Calculated properties

PBEsol gives CoFe4 (C2/m) (remark: doubtful) a cell volume per atom of 10.1 Å3/atom. PBEsol gives AgMnSe2 (I-42d) (remark: not the ground state) a heat of formation of -0.14 eV/atom. r2SCAN predicts that ZrGa2Al (I-4m2) has a heat of formation of -0.53 eV/atom. r2SCAN predicts that Fr3CsBr4Cl4 (Amm2) (remark: doubtful) has a direction-averaged hole mass m_h (harmonic mean) of 1.435 m₀. HSE06 predicts that Hf4ZrCu (P4/mmm) (remark: doubtful: it includes the strain energy of another functional's geometry) has a heat of formation of 0.00 eV/atom. r2SCAN predicts that Sc9Hf2Zr (Immm) ([010] axis strained by -2.25%, remaining dimensions unchanged) has a lowest zone-centre optic mode frequency (negative when imaginary) of 73.60 cm⁻¹. PBEsol predicts that scheelite-type BaMoO4 (I41/a) has a modulus of rigidity (Hill average) of 25.12 GPa, an isotropic Young's modulus in the Voigt–Reuss–Hill (VRH) scheme of 66.58 GPa, a C11 of 97.52 GPa, a C12 of 57.70 GPa, a C13 of 45.45 GPa and a C33 of 84.12 GPa. HSEsol+SOC predicts that BaCaMg (P4/nmm) has a cell volume per atom of 41.4 Å3/atom. r2SCAN predicts that BaSr2CaTe4 (P2/m) (remark: without LO-TO splitting) has a highest optical phonon frequency at Γ of 166 cm⁻¹. PBEsol+DMFT predicts that YMn2Sn2 (Fmmm) has a calculated E_g of 0.00 eV. LDA (VWN) gives Mo3WN2 (Pmm2) a DOS near E_F (about ±0.2 eV) of 0.376 states/eV per atom. HISS gives Ta2RuAl3 (R-3m) a lowest zone-centre optic mode frequency (negative when imaginary) of 105.2 cm⁻¹.